DFT results

rev-vdW-DF2 predicts that the band of the Si-O stretch of OH bonded to Hf and Si (mixed with the motion of the slab's own bonds; one mode per cell) at the reacting site after the step B-O-H* + HfCl4 → B-O-HfCl3* + HCl (earlier: BCl3 binds at O-H and loses Cl as HCl, then H2O replaces the grafted group's Cl with OH, releasing HCl (twice)) on α-cristobalite SiO2(101) with 4.9 single silanols per nm² (1.6 nm² cell) (remark: not checked against measurements; the product may have lower forms) has an IR intensity per cell with the field normal to the surface of 100 km/mol.

DFT-PBEsol predicts that the band of the scissor of NH2 bonded to Hf and Si (3 modes per cell) at the reacting site after the step N-H* + HfI4 → N-HfI3* + HI on β-phase Si$_3$N$_4$ (0001) surface with areal densities of 6.0 NH$_2$/nm² and 6.0 NH/nm² (1.5 nm² cell) (remark: not checked against measurements; the product may have lower forms; rough, from few k-points) has an IR intensity per cell summed over both in-plane directions of 40 km/mol.

rev-vdW-DF2 predicts that the band of the Si-N stretch of NH2 bonded to Si (3 modes per cell) at the reacting site before the step N-H* + SiMe3(NMe2) → N-SiMe3* + HNMe2 on NH$_2$/H-terminated Si(100)-(2×1) (one of each per dimer, all NH$_2$ on the same side of the dimer row) (1.2 nm² cell) (remark: not checked against measurements) has an IR intensity per cell with the field normal to the surface of 28 km/mol.

DFT-PBEsol predicts that the band of the Si-H stretch of SiH2 bonded to N and O (the lower in wavenumber of 2 such; one mode per cell) at the reacting site before the step O-SiH2(NHtBu)* + H2O → O-SiH2(OH)* + tBuNH2 (earlier: SiH2(NHtBu)2 binds at O-H and loses NHtBu as tBuNH2) on amorphous InGaZnO$_4$ with 6.9 OH/nm² (1.2 nm² cell) (remark: not checked against measurements; one small patch, and a learned potential made the glass; rough, from few k-points) has an IR intensity per cell summed over both in-plane directions of 21 km/mol.